DFT results

ωB97M-V//ωB97X-D3(BJ) predicts that the gas-phase dissociative ionization e⁻ + SiMe3(CH2tBu) → SiMe2(CH2tBu)⁺ + CH3 + 2 e⁻ (remark: not checked against measurements) has a thermochemical onset at 0 K of 9.72 eV.
r2SCAN+rVV10 predicts that 1T-SnS2 monolayer, free-standing, with one top-side S point vacancy and one Al atom (adsorption site on approach from below) has an atoms-in-molecules (AIM) charge on Al of 2.35 e and a shortest Al–S distance d_min of 2.25 Å.